{"formula": "HfFePdSi₂", "sg": "I4̄m2, No. 119", "xc": "DFT (PBE)", "volume [Å³/atom]": 14.7}
{"formula": "Al₂B₄N₅As", "sg": "P3m1, No. 156", "xc": "optB88-vdW", "density of states within about 0.4 eV of the Fermi level [states/eV per atom]": 0.153}